With DFT (r2SCAN), we obtain for an O vacancy in a stack of amorphous Al2O3 between TiN(001) electrodes (2.2 Å from the electrode's outer plane at interface 1, at a site bonded to 3 Al + 1 Ti, 8.6×10¹³ per cm²) (remark: one site in one model; includes a wider rearrangement of the stack; not checked against measurements) an E(O in the electrode on an inner N site, that N displaced towards or into the interface) − E(O at this site) of 6.38 eV.